Calculated properties

Compound; Space group; Case; Functional; Remark; Result
AlV₂B₂; Cmmm; -; DFT-LDA; -; "density of states within about 0.2 eV of the Fermi energy 1.029 states/eV per atom; spin polarisation of the electronic states near the Fermi level 0.40 %; largest single-site spin moment (m_max) 0.226 μB"
SnLu₂O; P4/nmm; -; GGA-PBEsol; -; calculated Eg 0.00 eV
CdAg₂GeS₃Se; Cm; -; HSE; -; calculated Eg 1.41 eV
C₁₉Cr₂Fe₃O₁₉Sb₂; P-1; -2% uniaxial strain along [010]; r²SCAN; doubtful; directional harmonic mean hole mass ⟨1/mh*⟩⁻¹ 4.040 m_e
Ge₂Bi₂Se₅; Cm; -; r²SCAN; -; directional harmonic mean hole mass ⟨1/mh*⟩⁻¹ 0.383 m_e
η-Mn3N2; I4/mmm; spins ferromagnetic; OFR2; -; magnetization M 1.91 μB per atom
Ga₂Cd₂O₅; R3m; -; MACE-MPA-0 (machine-learned potential); without LO-TO splitting; maximum zone-center phonon frequency (no LO-TO splitting) 552 cm⁻¹
IrSbP; P2₁/c; -; mBJ; -; directional harmonic mean hole mass ⟨1/mh*⟩⁻¹ 0.339 m_e